Calculated properties

- In4AlP2Sb3 (#5): DFT-PBEsol lowest ω_opt(Γ) (< 0 if imaginary) 51.70 cm-1
- Pt2Pd3Zn2 (#12): MACE-MPA-0 (machine-learned potential) lowest ω_opt(Γ) (< 0 if imaginary) 75.74 cm-1
- Fe2PdNi6 (#12): EAM (force field) lowest ω_opt(Γ) (< 0 if imaginary) 97.56 cm-1
- Nb2RuTe4 (#12): DFT-PBEsol lowest ω_opt(Γ) (< 0 if imaginary) 68.40 cm-1